{"formula": "surface reaction CH2CCHCCH(a) → CH2CCHC(a) + CH(a) on (Sc,Si)-terminated ScSi(010) in the c < a < b axis convention", "xc": "RPBE//rev-vdW-DF2", "transition-state energy relative to the adsorbed reactant [eV]": 1.10, "energy of the activated complex relative to the reactant in the gas phase [eV]": -1.20}
{"formula": "SiIN(CH3)2(a) → SiN(CH3)2(a) + I(a) on the Si-terminated (110) face of Mo5Si3", "xc": "rev-vdW-DF2", "remark": "this method missed its lab check", "transition-state energy relative to the adsorbed reactant [eV]": 0.17}
{"formula": "reaction iPr-dad* → CH3CH(CH3)NCHCHNC(CH3)CH3* + H* on Ni/Si-terminated NiSi(010) (axes b < a < c)", "case": "iPr-dad: 1,4-diisopropyl-1,4-diazabutadiene", "xc": "optB88-vdW//rev-vdW-DF2", "remark": "the same calculation in rev-vdW-DF2 missed its lab check", "transition-state energy relative to the adsorbed reactant [eV]": 0.89, "energy of the activated complex relative to the reactant in the gas phase [eV]": -2.43}
{"formula": "reaction Ir(C2H4)2(Cp)* → Ir(C2H4)2* + (Cp)* on Ir(111) precovered with 5.6 NH per nm²", "case": "1.61 nm² cell", "xc": "rev-vdW-DF2", "remark": "this method missed its lab check on clean surfaces' barriers; the layer rearranges into a lower form than its reference; counts from the reactant's rearranged layer; the search may have missed a lower arrangement of the layer; a lower path, on which other bonds change too, may exist; the saddle is mainly another motion than the bond's breaking", "transition-state energy relative to the adsorbed reactant [eV]": 1.81}